Calculated properties

[r2SCAN] rocksalt magnesium oxide, missing O atom adjacent to B replacing Mg, q = +3 (remark: such values missed their lab check, which had only other elements; the frozen core may make Mg's shifts 10 to 20% too large): mean initial-state Mg 2p binding energy shift of 2 atoms at 2.4 Å from the defect centre, relative to the pristine crystal = 1.67 eV, initial-state Mg 2p core-level binding energy shift relative to the pristine crystal, averaged over 2 atoms at 2.9 Å from the defect center (lower value of 2 inequivalent site types at that distance) = 1.10 eV, initial-state Mg 2p core-level binding energy shift relative to the pristine crystal for an atom 2.9 Å from the defect center (higher value of 2 inequivalent site types at that distance) = 1.42 eV, initial-state Mg 2p BE shift vs. pristine bulk (one atom at 3.6 Å from the defect center, lower-valued of 2 distinct environments there) = 1.25 eV, initial-state ΔEB(Mg 2p) w.r.t. perfect crystal (avg. of 2 atoms at r = 3.6 Å from defect center, higher-valued of 2 site types at this r) = 1.37 eV